Computed values

- clean m-HfO2(001), C atom (in C5HF6O2; bonded to 3 F and C; C-F 1.32 to 1.41 Å, C-C 1.56 Å) of reacted hexafluoroacetylacetone (enol) (split into C5HF6O2 (on Hf and O) and H (on O)), θ = 0.95 nm⁻²: r2SCAN on r2SCAN+rVV10 geometries (remark: the surface is metastable, as it has a lower form; other products may be lower; less sure, as electrons probably drifted into a level that the hole pulls down) final-state Bader charge of C, including the core-hole charge 0.92 e, Bader electron gain ΔN of the adsorbate in response to core ionization (overestimates the transferred charge) 0.23
- diamond cubic Si (space group Fd-3m), Bi on Si's site next to interstitial Si, net spin 1 μB at charge +2 and 0 μB at charge +1, in a metastable form at charge +1: HISS (remark: one charge is never the lowest (negative U); it has rearranged away from the named sites; the pair isn't bound at some charges; such barriers missed their lab check, and real ones can be far lower) Marcus barrier for conduction-band electron capture by the +2 charge state 0.25 eV, Marcus barrier for hole capture in charge state +1 0.12 eV
- wurtzite aluminum nitride (space group P63mc, hexagonal), Mg-for-Al substitution neighboring a S-for-N substitution, charge +1, spin 1/2, about Cs symmetry, nucleus: Mg with 4 N at 1.97 to 2.41 Å and 1 S at 2.35 Å, part of the defect, 2.12 Å from the atom with the most spin: r2SCAN on HSE06 geometries ²⁵Mg quadrupolar coupling constant C_Q -18.5 MHz, spin-up minus spin-down electron count in the atom's Voronoi cell 0.025 electrons
- amorphous Ga-Zn oxide (Ga:Zn = 5:1), O atom (bonded to 2 Ga; 3.60 Å from the defect) at an O vacancy (charge +2; the missing O was bonded to 2 Ga and 2 Zn; nearest metals Ga at 2.2 Å, Ga at 2.4 Å, Zn at 2.5 Å, Zn at 2.8 Å and Ga at 3.4 Å): r2SCAN meta-GGA (remark: not checked against measurements; a learned potential made the glass; without the cell's charged background, about 0.2 eV higher per unit of positive charge; with the core hole its sign may differ) O 1s XPS binding energy shift (initial-state approximation) referenced to the mean of all O sites in the defect-free film -0.19 eV, initial-state O 1s core-level binding energy shift relative to the same atom in the defect-free structure 0.42 eV
- β-Si3N4(10-10) with 4.5 NH2 and 4.5 NH per nm², band of the symmetric N-H stretch of hydrogen-bonded NH2 bonded to Si (6 modes per cell) at the reacting site before the step N-H* + HfCl4 → N-HfCl3* + HCl, 1.3 nm² cell: r2SCAN+rVV10 (remark: such values missed their lab check in r2SCAN+rVV10) harmonic wave number of the lowest-energy mode in the band 3420 1/cm, harmonic wavenumber of the highest mode in the band 3432 1/cm
- α-cristobalite SiO2(101) with 4.9 single silanols per nm², band of the bend of OH bonded to Hf (mixed with the torsion of OH bonded to Si; one mode per cell) at the reacting site before the step O-HfCl2(OH)* + H2O → O-HfCl(OH)2* + HCl (earlier: HfCl4 binds at O-H and loses Cl as HCl, then H2O replaces the grafted group's Cl with OH, releasing HCl), 1.6 nm² cell: r2SCAN+rVV10 (remark: not checked against measurements) absolute IR intensity A per cell (E-field perpendicular to the surface) 21 km/mol
- amorphous In-Ga-Zn oxide (In:Ga:Zn = 3:2:1), O atom (bonded to 1 In and 3 Ga; 2.42 Å from the defect) at interstitial H (charge -1; as H on metal; nearest metals In at 1.8 Å, Ga at 2.0 Å, Zn at 2.0 Å, Ga at 2.8 Å and Ga at 3.1 Å): r2SCAN meta-GGA (remark: such values missed their lab check; a learned potential made the glass; usually not the lowest form at this charge) ¹⁷O QCC (C_Q) 4.92 MHz, quadrupolar asymmetry parameter η_Q 0.35
- α-alumina, C-for-Al substitution neighboring a C-for-Al substitution, charge -2, Ci symmetry, atom: the other of the defect's two C, with 1 C and 2 O as neighbours: r2SCAN meta-GGA Einstein wavenumber ν̃_E in the stiffest direction with the remaining atoms held fixed 1503 1/cm, second-highest vibrational wavenumber from the single-atom partial Hessian (all other atoms frozen) 1135 1/cm, single-atom vibrational frequency in the softest direction with all other atoms frozen 522 1/cm